First-principles data

[DFT (r2SCAN)] Y4Hf3O12 [P-1]: ρ = 7.20 g/cm³, signed distance to the hull of all other phases (positive above) = -16 meV atom⁻¹, E_coh = 7.54 eV per atom
[DFT (r2SCAN)] Ga5O7(OH) [P63mc]: magnetic moment = 0.0 μB/atom
[RPBE] LaNi2As2 [I4/mmm], (103) surface: H adsorption energy (RPBE) = 0.35 eV, S adsorption energy (RPBE) = -0.88 eV, difference in energy of adsorption (H minus S) at the GGA-RPBE level = 1.23 eV
[DFT (r2SCAN)] (10-11) Zr5AgGa3 surface [P63/mcm]: surface energy = 1.7 J/m2
[the study of adsorption in HSE06 (starting from r2SCAN's structures)] (10-2) Ba3CdSi2 surface [P21/c]: HSE06 ΔE_ads(O) = -1.50 eV, ΔΔE_ads(O − S) from HSE06 hybrid DFT = 0.77 eV
[r2SCAN+rVV10] (105) Li2MgGeSe4 surface [I-42m]: surface energy = 0.6 J/m2
[DFT (PBEsol)] (201) NaCu4Cd7 surface [P4/mbm]: surface energy = 0.7 J/m2
[DFT (r2SCAN)] (11-2) Mg6Pd5HfBr36 surface [C2] (remark: may be polar): surface energy = 0.2 J/m2
[r2SCAN+U] NaSr7Cu4(AsO4)7(SO4) [Pm]: average volume per atom = 15 Å^3/atom
[DFT (r2SCAN)] Os3Ir7Al11 [Cmmm]: average volume per atom = 13 Å^3/atom
[r2SCAN+rVV10] TiCd2 [C2/m]: enthalpy of formation = 0.1 eV per atom
[r2SCAN+rVV10] LaBi3S6 [P21/m]: shear modulus of elasticity = 20 GPa, elastic modulus (E) = 53 GPa
[DFT (PBEsol)] RbHf3N4 [P63mc]: magnetic moment = 0.0 μB/atom
[DFT (r2SCAN)] (110) Ac2Te2O7 surface [Fd-3m] (remark: perhaps lowered by a distortion): surface energy = 0.3 J/m2
[r2SCAN+rVV10] LiAgF4 [I4/mcm], (100) surface (remark: the crystal distorts in a learned potential): χ (semilocal DFT) = 7.77 eV, ionization potential (semilocal DFT) = 9.28 eV
[DFT (r2SCAN)] GeF4 [Cmce]: ρ = 4.06 g/cm³, signed distance to the hull of all other phases (positive above) = -604 meV atom⁻¹, E_coh = 4.01 eV per atom; vs measured: GeF4 (phase not stated): density = 3.148 g/cm³ (78 K)